Formula, Symmetry, System, Functional, Remark, e²qQ/h (⁹¹Zr) [MHz], Spin-up minus spin-down electron count in the atom's Voronoi cell [electrons]
monoclinic ZrO2, "P2_1/c, #14", "carbon at the oxygen position, charge +2, spin 1, on the O site with 3 Zr at a mean 2.09 Å, about C1 symmetry, nucleus: Zr with 6 O at 2.09 to 2.26 Å and 1 C at 2.37 Å, 2.37 Å from the atom with the most spin", r2SCAN on HSE06 geometries, this charge is never the stable one; the ground state is unsure, -35.6, 0.080
ordered Hf0.5Zr0.5O2, "Pc, #7", "nitrogen at the oxygen position, polar orthorhombic phase, Hf and Zr in alternate (001) planes, charge +2, spin 1/2, on the O site with 2 Hf and 1 Zr at a mean 2.11 Å, about C1 symmetry, nucleus: Zr with 7 O at 2.02 to 2.45 Å, 3.25 Å from the atom with the most spin", PBEsol on HSE06 geometries, -, -56.9, 0.011